Simulation summary

AgAuHgSiTe<sub>4</sub> [#82]
functional: r²SCAN
E<sub>mix</sub> (ref. Ag<sub>2</sub>HgSiTe<sub>4</sub> and Au<sub>2</sub>HgSiTe<sub>4</sub>, both I-42m): 1.728 meV atom⁻¹